Calculations on wurtzite AlN with Ti on 2.08% of the cation sites and C on 2.08% of the anion sites (stress-free, one quasi-random Al47TiCN47 cell, single domain) with DFT-LDA (remark: the same calculation in r2SCAN+rVV10 missed its lab check) yield a piezo coefficient d33 of 6.3 pm/V, a piezo coefficient d31 of -2.6 pm/V, a piezo coefficient d15 of -3.0 pm/V and a substrate-clamped piezoelectric response d33,f along c of 4.67 pm/V.
Calculations on polar orthorhombic (Pca21) ZrO2 with Ta on 3.12% of the cation sites and N on 1.56% of the anion sites (stress-free, one quasi-random Zr31TaO63N cell, single domain, axis 1 the long one and 3 along the polarization as counted from fluorite) with DFT (PBEsol) (remark: not checked against measurements) yield a piezo coefficient d33 of -2.2 pm/V, a piezo coefficient d31 of -2.7 pm/V, a piezo coefficient d32 of -3.1 pm/V, a piezo coefficient d15 of -3.5 pm/V, a piezo coefficient d24 of 9.8 pm/V and a substrate-clamped piezoelectric response d33,f along c of -4.10 pm/V.
Calculations on wurtzite AlN with Zn on 25% of the cation sites and Zr on 25% of the cation sites (stress-free, one quasi-random Al24Zn12Zr12N48 cell, single domain) with DFT-LDA (remark: the same calculation in r2SCAN+rVV10 missed its lab check) yield a piezo coefficient d33 of 26.7 pm/V, a piezo coefficient d31 of -9.9 pm/V, a piezo coefficient d15 of -4.0 pm/V and a substrate-clamped piezoelectric response d33,f along c of 14.05 pm/V.
With r²SCAN+rVV10, we obtain for B-doped wurtzite AlN with B on 8.33% of cation sites (0 GPa, Al44B4N48 quasirandom supercell, single configuration, one polar domain) (remark: this method missed its lab check) a piezo coefficient d33 of 4.6 pm/V, a piezo coefficient d31 of -1.9 pm/V, a piezo coefficient d15 of -1.9 pm/V and a substrate-clamped piezoelectric response d33,f along c of 3.51 pm/V.